Calculated properties

CuPt-ordered GaP0.5As0.5 (under an applied pressure of 1.5 GPa) was studied in DFT (PBEsol), where its lowest optical phonon at the zone centre (negative if imaginary) equals 65.46 cm⁻¹.
ordered HgSn0.5Si0.5As2 in C2 was studied in DFT (PBEsol), where its volume equals 26 Å³/atom.
Within DFT (PBEsol), HfO6Si2 in C2 is found to have a volume of 15 Å³/atom.
IrO4W in I41md was studied in mBEEF, where its formation energy equals -1.4 eV/atom.
Within hybrid DFT (HSE06), K3ScF6 in I4/m is found to have a formation energy of -3.4 eV/atom.
ordered YIn0.75Ga0.25O3 in P-1 was studied in DFT (PBEsol), where its formation energy equals -2.7 eV/atom.
Within r2SCAN+D3(BJ), CaPt2ZnSn in P4/nmm is found to have a density of states within about 0.2 eV of the Fermi level of 0.465 states/eV per atom.
Cs2InSb in P21/m (uniaxially strained by -1% along [010]) was studied in mTASK, where its calculated smallest direct gap equals 1.617 eV.
Cu2InAlSSe3 in P1 was studied in hybrid DFT (HSE06), where its calculated band gap equals 1.7 eV.
Within GW (G0W0 from r2SCAN), Na2TaNbO6 in R3 is found to have a calculated band gap of 4.4 eV.
BaGa2InMg in F222 was studied in DFT (r2SCAN), where its formation energy equals -0.5 eV/atom.
Within v2-sregTM, CrO6Sn2 in P42/mnm (uniaxially strained by -0.8% along [110]) is found to have an onset of strong absorption (10 per μm) of 1.671 eV, a reflectance at 589 nm of 17.68 %, a refractive index at 589 nm of 2.305, an extinction coefficient at 589 nm of 0.528, a refractive index at 193 nm of 1.877 and an extinction coefficient at 193 nm of 1.246.